formula & symmetry & method & result \\
\hline
TaCoSr$_2$O$_6$ & C2/m, #12 & r2SCAN+U & electron density-of-states effective mass 5.3 m0; N$_c$ at 300 K 3.1e+20 per cm³; CB1–CB2 separation 0.00 eV; effective mass of holes 4.1 m0; hole DOS mass m$_{dh}$ 17 m0; 300 K effective density of valence-band states N$_V$ 1.8e+21 per cm³ \\
KLiZrTe$_3$ & P2$_1$/m & r2SCAN+rVV10 & electron density-of-states effective mass 2.0 m0; N$_c$ at 300 K 7.2e+19 per cm³; CB1–CB2 separation 0.20 eV; effective mass of holes 0.55 m0; hole DOS mass m$_{dh}$ 2.7 m0; 300 K effective density of valence-band states N$_V$ 1.1e+20 per cm³ \\
MgCoMn3O8 & C2/m & r2SCAN+U & electron density-of-states effective mass 0.91 m0; N$_c$ at 300 K 2.2e+19 per cm³; energy of the next same-spin conduction band above the lowest conduction band 1.59 eV; energy offset to the CBM of the other spin channel 0.62 eV; effective mass of holes 1.4 m0; hole DOS mass m$_{dh}$ 0.93 m0 \\
C$_{16}$H$_{10}$O$_2$S & P-1 & r2SCAN+rVV10 & electron density-of-states effective mass 15 m0; N$_c$ at 300 K 1.4e+21 per cm³; CB1–CB2 separation 0.04 eV; effective mass of holes 6.4 m0; hole DOS mass m$_{dh}$ 7.8 m0; 300 K effective density of valence-band states N$_V$ 5.5e+20 per cm³ \\
GdSbBr$_6$ & C2 & r2SCAN+rVV10 & electron density-of-states effective mass 31 m0; N$_c$ at 300 K 4.4e+21 per cm³; energy of the next same-spin conduction band above the lowest conduction band 0.00 eV; energy offset to the CBM of the other spin channel 0.54 eV; effective mass of holes 2.0 m0; effective mass of holes within the layers 2.1 m0 \\
In$_2$SnSe$_5$ & P1 & r2SCAN+rVV10 & electron density-of-states effective mass 0.21 m0; N$_c$ at 300 K 2.3e+18 per cm³; CB1–CB2 separation 1.22 eV; effective mass of holes 0.91 m0; hole DOS mass m$_{dh}$ 1.6 m0; 300 K effective density of valence-band states N$_V$ 5e+19 per cm³ \\
LiTlTcF$_6$ & P-31c & r2SCAN & electron density-of-states effective mass 43 m0; N$_c$ at 300 K 7.1e+21 per cm³; energy of the next same-spin conduction band above the lowest conduction band 0.02 eV; effective mass of holes 35 m0; hole DOS mass m$_{dh}$ 20 m0; 300 K effective density of valence-band states N$_V$ 2.3e+21 per cm³ \\
AgZnF$_5$ & P-1 & r2SCAN & electron density-of-states effective mass 3.9 m0; N$_c$ at 300 K 1.9e+20 per cm³; CB1–CB2 separation 0.53 eV; effective mass of holes 3.3 m0; hole DOS mass m$_{dh}$ 5.0 m0; 300 K effective density of valence-band states N$_V$ 2.8e+20 per cm³ \\
RbBa$_2$CrCl$_8$ & P-1 & r2SCAN+U+rVV10 & electron density-of-states effective mass 15 m0; N$_c$ at 300 K 1.4e+21 per cm³; energy of the next same-spin conduction band above the lowest conduction band 0.15 eV; effective mass of holes 9.0 m0; hole DOS mass m$_{dh}$ 7.6 m0; 300 K effective density of valence-band states N$_V$ 5.3e+20 per cm³ \\
KLaTe$_4$ & P4/nbm & r2SCAN+rVV10 & electron density-of-states effective mass 2.8 m0; N$_c$ at 300 K 1.2e+20 per cm³; CB1–CB2 separation 0.10 eV; effective mass of holes 0.49 m0; hole DOS mass m$_{dh}$ 0.92 m0; 300 K effective density of valence-band states N$_V$ 2.2e+19 per cm³ \\
Na$_2$NpSnO$_6$ & P2$_1$/c & r2SCAN & electron density-of-states effective mass 2.3 m0; N$_c$ at 300 K 8.7e+19 per cm³; energy of the next same-spin conduction band above the lowest conduction band 0.08 eV; hole DOS mass m$_{dh}$ 38 m0; 300 K effective density of valence-band states N$_V$ 6e+21 per cm³; ΔE to next VB (same spin) 0.37 eV \\
Ba$_2$CuBr$_6$ & P2$_1$/c & r2SCAN+rVV10 & electron density-of-states effective mass 12 m0; N$_c$ at 300 K 9.8e+20 per cm³; energy of the next same-spin conduction band above the lowest conduction band 0.00 eV; energy offset to the CBM of the other spin channel 3.64 eV; effective mass of holes 4.0 m0; hole DOS mass m$_{dh}$ 5.2 m0 \\